Calculated properties

compound & space group & theory & remark & B$_0$ [GPa] & observed \\
\hline
Ti$_2$ZrSrBa$_2$O$_9$ & P$\bar{3}$m1, no. 164 & MACE-MPA-0+D3(BJ) (machine-learned potential) & - & 167 & - \\
Hf$_2$SrBaO$_6$ & I$\bar{4}$2m, no. 121 & DFT-PBEsol & - & 163 & - \\
In$_4$CuAg & I422, no. 97 & DFT-PBE & - & 55 & - \\
Cu$_4$SO & P$\bar{4}$3m, no. 215 & DFT (r2SCAN) & - & 96 & - \\
Hf$_3$Ge$_4$Si$_2$ & C222, no. 21 & PET-OMat-S (machine-learned potential) & - & 120 & - \\
zinc-blende aluminum arsenide & - & DFT-PBEsol & - & 72 & bulk modulus = 77 GPa (zincblende) \\
AlIn$_3$Cd$_2$O$_8$ & R$\bar{3}$m, no. 166 & MACE-MPA-0 (machine-learned potential) & - & 133 & - \\
Mg$_6$Sb$_3$As & R$\bar{3}$m, no. 166 & PET-OMat-S (machine-learned potential) & - & 39 & - \\
CuFe & P4/mmm, no. 123 & PET-OMat-S (machine-learned potential) & - & 150 & - \\
HgZn$_2$Cd$_9$S$_{12}$ & Cm, no. 8 & PET-OMat-S (machine-learned potential) & - & 54 & - \\
PtCoOSe & R3m & CHGNet 0.3.0 (machine-learned potential) & - & 100 & - \\
Li$_6$AsPO$_8$ & Pm, no. 6 & DFT (r2SCAN) & - & 74 & - \\
Al$_3$Ga$_3$P$_2$As$_4$ & P3m1, no. 156 & GFN1-xTB (tight binding) & - & 63 & - \\
Mo$_4$S$_7$Se & P3m1, no. 156 & GFN1-xTB (tight binding) & doubtful: it relaxed to a cell whose proportions differ from the given one's by over 8% & 52 & - \\
AlGa$_4$P$_4$N & Cm, no. 8 & SevenNet-0 (machine-learned potential) & - & 72 & - \\
WInAl$_5$O$_{12}$ & P1, no. 1 & MACE-MPA-0 (machine-learned potential) & - & 184 & - \\
SnMgAs$_2$ & R3m, no. 160 & PET-OMat-S (machine-learned potential) & - & 42 & - \\
Sn$_2$GeSi & P$\bar{4}$m2, no. 115 & PET-MAD-S 1.6 (machine-learned potential) & - & 54 & - \\
Mo$_2$WTa$_2$ & Cm, no. 8 & EAM (force field) & - & 247 & - \\
AlGaS$_3$ & R3c, no. 161 & PET-OMat-S (machine-learned potential) & - & 89 & - \\
NiCoB$_2$ & Pmc2$_1$, no. 26 & PET-OMat-S (machine-learned potential) & - & 279 & - \\
Ge$_7$C & P$\bar{4}$3m, no. 215 & PET-OMat-S (machine-learned potential) & - & 70 & - \\
AlGa$_4$InN$_6$ & P3, no. 143 & GFN1-xTB (tight binding) & - & 95 & - \\
GaIn$_3$Sb$_4$ & P$\bar{4}$3m, no. 215 & DFT-PBE & - & 38 & - \\